| Crystal | Space group | Functional | Result |
|---|---|---|---|
| orthorhombic GaIn₂Au₃ | Cmcm, no. 63 | r2SCAN meta-GGA | ρλ product along the least favorable axis 13.6 ×10⁻¹⁶ Ω m² |
| Sc3MnGa5 | Amm2 | r2SCAN meta-GGA | ρλ product along the least favorable axis 43.2 ×10⁻¹⁶ Ω m² |
| orthorhombic RhSr₂ | Pnma, no. 62 | r2SCAN meta-GGA | ρλ product along the least favorable axis 38.2 ×10⁻¹⁶ Ω m² |
| Pd3CuSb8 | R-3 | r2SCAN meta-GGA | ρλ product along the least favorable axis 25.7 ×10⁻¹⁶ Ω m² |
| tetragonal GaAuYCa | P4mm, no. 99 | r2SCAN meta-GGA | ρλ product along the least favorable axis 26.3 ×10⁻¹⁶ Ω m² |
| Ca6As2ON | P4/mmm | r2SCAN meta-GGA | ρλ product along the least favorable axis 44.4 ×10⁻¹⁶ Ω m² |
| monoclinic Pd₅Zr | C2/m, no. 12 | r2SCAN meta-GGA | ρλ product along the least favorable axis 22.2 ×10⁻¹⁶ Ω m² |
| rhombohedral ZnLiRb₂F₆ | R3̄m, no. 166 | r2SCAN meta-GGA | ρλ product along the least favorable axis 268 ×10⁻¹⁶ Ω m²; current spin polarization -100 % |
| Ca3Ag3Zn | C2/m | r2SCAN meta-GGA | ρλ product along the least favorable axis 29.1 ×10⁻¹⁶ Ω m² |
| Ca3SbO6 | R-3 | r2SCAN meta-GGA | ρλ product along the least favorable axis 54.3 ×10⁻¹⁶ Ω m²; current spin polarization -100 % |
| hexagonal Ir₃YSi₂ | P6/mmm, no. 191 | r2SCAN meta-GGA | ρλ product along the least favorable axis 27.8 ×10⁻¹⁶ Ω m² |
| trigonal Au₇Pd₂ | P3̄1m, no. 162 | r2SCAN meta-GGA | ρλ product along the least favorable axis 10.7 ×10⁻¹⁶ Ω m² |